r2SCAN+rVV10 gives Ba₂YbInSe₅ in #36 a magnetization M of 0.00 μ_B/atom.

r2SCAN + SOC gives RbK₂IrH₆ in #225 a spin-orbit split-off energy of 0.61 eV, a valence-band spin splitting of 0.00 meV, a k-linear spin-splitting coefficient of the valence band of 0.00 eV Å, a conduction-band spin splitting of 0.00 meV and a SOC-induced spin-splitting parameter α (conduction band) of 0.00 eV Å.

DFT-r2SCAN gives CaZr4Ir5 in P4/mmm a wavelength at the reflectance minimum of 490 nm and a reflectance R(λ_dip) of 35 %.

r2SCAN+rVV10 predicts that Rb₄Pu₃SnTe₈ in #166 has an occupied Sn 5s band center relative to the Fermi level of -5.26 eV, an occupation n_5p per Sn atom of 1.8, an occupation n_5s per Te atom of 1.7, an occupied Te 5s band center relative to the Fermi level of -10.27 eV, an occupation n_5p per Te atom of 4.6 and an occupied Te 5p band center relative to the Fermi level of -1.84 eV.

r2SCAN+rVV10 predicts that SrBiSb in #11 has an unscreened intraband plasma energy of 1.72 eV, a smallest principal value of unscreened ħω_p of 0.88 eV, a lowest plasmon excitation energy of 12.87 eV, a plasmonic quality factor −ε_1/ε_2 at 633 nm of 0.15, an α_s (opaque sample) of 45 % and a daylight transmittance of a 10 nm film of 27 %.

DFT-r2SCAN predicts that Sc3Ni7Al2 in R-3m has an optical dielectric constant (real part, 633 nm) of -8.0 and an imaginary permittivity ε″ at 633 nm of 16.

DFT-r2SCAN predicts that Zr4GaC3 in P63/mmc has a ħω_p of 3.12 eV, a Fermi velocity v_F (rms) of 5.67 ×10⁵ m/s, a ρ_0 × λ of 29.1 ×10⁻¹⁶ Ω m², an ω_p,min of 1.17 eV, a maximum Drude plasma frequency of 3.73 eV and a product of bulk resistivity and mean free path (ρ_0λ) along the optimal axis of 20.5 ×10⁻¹⁶ Ω m².

r2SCAN+rVV10 gives C14H12BrNO in P-1 a heat of formation of -0.07 eV atom⁻¹.

r2SCAN+rVV10 gives GeIrS₄ in #12 an imaginary part of the dielectric constant due to interband transitions at 3 eV of 8.9 and an imaginary part of the dielectric constant due to interband transitions at 5 eV of 8.1.

r2SCAN shifted to the HSE06 gap predicts that K₃NaP₂O₇ in #20 has a n_a(589 nm) of 1.53, a refractive index n_b at 589 nm of 1.53 and a n (E ∥ c, λ = 589 nm) of 1.52.

DFT-r2SCAN predicts that Nb₄Mo₅ in #164 has a minimum Mo–Mo interatomic distance of 2.69 angstrom and a nearest-neighbour bond length d(Nb–Mo) of 2.75 angstrom.

r2SCAN+U predicts that CaIrO3-type NaNiF₃ has a Ni quadrupolar coupling magnitude of 6.45 MHz and a highest NQR transition frequency for Ni of 3.28 MHz.

DFT-r2SCAN gives Y3ZnN in Cmcm a shear modulus of 46.5 GPa, a modulus of elasticity of 117 GPa, a Poisson's ratio σ of 0.26, a crystallographic density D_x of 5.36 g/cm3, a K of 80.0 GPa and a universal anisotropic index of 0.08.

DFT-r2SCAN gives BaSrPtAg in #38 an absorption cross section per unit volume of a small sphere in water from 400 to 700 nm of 21 μm²/μm³ and an absorption cross section per unit volume of a small sphere in water from 700 to 1350 nm of 9.0 μm²/μm³.

r2SCAN+rVV10 predicts that PbICl in #62 has a shear modulus of 12.1 GPa, a modulus of elasticity of 31.2 GPa, a Poisson's ratio σ of 0.29, a crystallographic density D_x of 6.79 g/cm3, a K of 20.5 GPa and a universal anisotropic index of 3.6.

r2SCAN+rVV10 gives Na2PuSe3 in C2/m an energy above the ground-state hull of 0.0 meV per atom, an E_coh of 3.88 eV atom⁻¹, a crystallographic density D_x of 5.71 g/cm3 and a spin-orbit-corrected formation energy per atom of -1.550 eV atom⁻¹.

r2SCAN+U predicts that Y₂MgVO₆ in #148 has a CBM effective mass of 5.60 m₀.

r2SCAN shifted to the HSE06 gap + SOC gives Sr₄BiO(PO₄)₃ in #11 a refractive index n_b at 589 nm of 1.77, a refractive index for 589 nm light polarised at an angle of 24° to the a-axis of 1.78 and a principal refractive index at 589 nm (axis inclined 54° to c) of 1.81.

DFT-r2SCAN gives K₂CdTl₃ in #8 an occupation n_6p per Tl atom of 2.2 and an occupied Tl 6p band center relative to the Fermi level of -1.93 eV.

DFT-r2SCAN predicts that Ba₄PtO₆ in #167 has a V_zz at the O nucleus of 13.1 ×10²¹ V/m², an EFG asymmetry (O) of 0.15, an O quadrupolar coupling magnitude of 8.14 MHz and a highest NQR transition frequency for O of 2.43 MHz.

r2SCAN+rVV10 predicts that C₆H₁₀CuN₂O₆S in #2 has an average volume per atom of 9.9 Å³/atom.

r2SCAN+rVV10 predicts that LaInBr4 in R-3m has a mean La Bader volume of 21.7 Å3, a mean In Bader volume of 29.9 Å3 and a mean Br Bader volume of 36.8 Å3.

r2SCAN+rVV10 predicts that ErSc₂In₃Se₆ in #12 has an electron DOS effective mass of 2.5 m₀, a conduction band effective density of states N_c at room temperature of 1e+20 per cm³, an energy difference between the first and second conduction bands of 0.01 eV, an effective mass of holes of 0.22 m₀, a density of states effective mass of holes of 0.26 m₀ and a 300 K effective density of valence-band states N_V of 3.3e+18 per cm³.

DFT-r2SCAN gives Ba₄AgAuO in #63 a g(E_F) of 0.64 per eV per atom.